Computed values

At the PBEsol on rescaled r2SCAN geometries level, an unsupported nanowire of diameter 0.62 nm with its axis along [10-10], made of Cu2Al3 in P-3m1, no. 164 (15 atoms per repeat, as Al9Cu6) (remark: run without spin, though it may be magnetic) shows a density of states at the Fermi level of 0.874 states/(eV atom).

According to PBEsol on rescaled r2SCAN geometries, a free-standing 0.46 nm diameter [110] nanowire of PtAl2 in Fm-3m (4 atoms per repeat, as Al3Pt) has a density of states at the Fermi level of 0.849 states/(eV atom).